Computed values

MnWO4 (space group C2/c) was studied in r2SCAN+U+rVV10, where its mean electron effective mass equals 1.60 electron masses.

Within r2SCAN+U, Li2VOF4 (space group Cc) is found to have a mean electron effective mass of 3.10 electron masses.

Within DFT-r2SCAN, ZnHfN2 (space group I41/amd) is found to have a mean electron effective mass of 0.38 electron masses.

Within r2SCAN+U, MnSb4O6Cl2 (space group P212121) is found to have a mean electron effective mass of 1.30 electron masses.

Within DFT-r2SCAN, YInS3 (space group R-3) is found to have a mean electron effective mass of 0.87 electron masses.

Within r2SCAN+rVV10, BiAsN (space group Cm) is found to have a mean electron effective mass of 0.32 electron masses.

Within r2SCAN+U+rVV10, Cs3AgCo2Br8 (space group P-3m1) is found to have a mean electron effective mass of 5.80 electron masses.

Within DFT-r2SCAN, BaNiSc2S4 (space group Cmcm) is found to have a mean electron effective mass of 1.10 electron masses.

Within DFT-r2SCAN, SnTcF6 (space group R-3) is found to have a mean electron effective mass of 32.00 electron masses.

Within DFT-r2SCAN, K5InO4 (space group Pmmn) is found to have a mean electron effective mass of 0.45 electron masses.

Within DFT-r2SCAN, Y2SiO5 (space group P21/c) is found to have a mean electron effective mass of 1.90 electron masses.

Na2HgGeO4 (space group Pmn21) was studied in DFT-r2SCAN, where its mean electron effective mass equals 0.36 electron masses.